At the r2SCAN+D4 level, K4H2ClBr (P2/m, no. 10) shows a static k value of 6.1. At the DFT-PBEsol level, Cu2ZnZrSe4 (I-42m, no. 121) (under +1.5% shear between [001] and [100]) (remark: doubtful) shows a static k value of 13.4.